silver monofluoride (P63/mmc)
functional: r2SCAN
a: 3.154 Å
c-axis length: 6.577 Å

Y2Ta2C3(001) surface (C2/m), 5.4 Å thick film
functional: r2SCAN
DOS near EF (about ±0.2 eV): 0.630 states/eV per atom

Y4InSeS2 (I-4m2)
functional: r2SCAN+D3(BJ)
DOS near EF (about ±0.4 eV): 0.269 states/eV per atom
enthalpy of mixing ΔH_mix from the I4/mmm end members Y4InSe3 and Y4InS3: 3.131 meV atom⁻¹

Zn3Al2Zr3N8 (Cm), neutral Zr vacancy (site 2 of 2), 32-atom cell
functional: LDA
total spin moment per cell: 3.956 μB
maximum local spin moment: 1.064 μB